Task: estimate the r2SCAN + SOC result for PtNa2H2F8 [C2/m, no. 12].
Answer: VB split-off energy 0.69 eV, valence-band spin splitting 0.00 meV, k-linear spin-splitting coefficient of the valence band 0.00 eV Å, spin splitting ΔCB 0.00 meV and spin-splitting parameter α of the conduction band 0.00 eV Å

Task: estimate the r²SCAN result for Cr2CoSe4 [C2/m, no. 12].
Answer: elastic constant C44 58.6 GPa, elastic constant C55 47.1 GPa, elastic constant C66 25.8 GPa, elastic constant C15 -8.7 GPa, elastic constant C25 12.4 GPa and elastic constant C35 3.7 GPa

Q: What does r2SCAN+rVV10 give for Pd2IrSr8 [C2/m, no. 12]?
A: The dNN(Pd–Pd) is 2.84 angstrom, the distance between the nearest strontium and iridium atoms is 2.86 angstrom and the distance between the nearest strontium and palladium atoms is 2.98 angstrom.

Task: estimate the r²SCAN result for HfNbPd [P4/nmm].
Answer: formation energy per atom -0.4 eV atom⁻¹